- SrLaMnTaO₆ [Pc]: r2SCAN+U formation energy -3.3 eV per atom
- Ni₂O(SO₄) [C2/m]: a test of r2SCAN+U's magnetic order (no splitting calculated) (remark: not an altermagnet) mean altermagnetic splitting in HSE06 0.000 eV